First-principles data

Ti3S2Te4 in P3m1, at 6 GPa | r2SCAN+rVV10 | ΔV/V0 -12.05 %
MnZn2CoSe4 in P-42m | HSE03 | V/N 24.3 A^3/atom
Al5Ga2As2Sb5 in R3m, under uniaxial strain of +2.4% in the [0001] direction, other dimensions fixed | PET-OMat-S (machine-learned potential) | frequency of the lowest Γ-point optical mode (negative values denote imaginary frequencies) 28.87 cm-1
Al2PtIrMg4 in P-6m2 | DFT-PBEsol | K0 98 GPa